Computed values

CsTl2InCl6 (R3) by HSE06 => formation energy from the elements -1.38 eV atom⁻¹
Ba2V2Se2OF2 (I4/mmm, No. 139), +1.5% uniaxial strain along [100] by PBEsol (remark: not the ground state; doubtful: two programs disagree under PBEsol) => average DOS within approximately ±0.2 eV of the Fermi level 0.382 states/eV per atom, maximum local spin moment 1.579 μB, energy relative to the unstrained structure -27.05 meV atom⁻¹, applied uniaxial stress (σ > 0 for tension) 0.303 GPa
ZrNbCO (P4/mmm, No. 123) by MACE-MPA-0 (machine-learned potential) => C44 49.90 GPa, VRH Poisson's ratio 0.361, longitudinal wave velocity of the polycrystalline aggregate 7.446 km/s, transverse wave speed cT in a polycrystalline solid 3.473 km/s, Debye temperature from elastic constants 512.5 K
CdAl4As4Se (R3m, No. 160) by LDA (remark: doubtful) => effective mass of electrons 0.34 m_0